Calculated properties

gaseous RhO(C2H4)2(acac) (acac: acetylacetonate) was studied in PW6B95-D3(BJ)//ωB97X-D3(BJ) (remark: the singlet is spin-contaminated, so the true gap may be twice this), where its singlet–triplet splitting E(S) − E(T) equals 32.2 kJ/mol.

Within r²SCAN-D4//ωB97X-D3(BJ), gaseous Mo(OH)4 (remark: the singlet is spin-contaminated, so the true gap may be twice this) is found to have a singlet–triplet splitting E(S) − E(T) of 36.8 kJ/mol.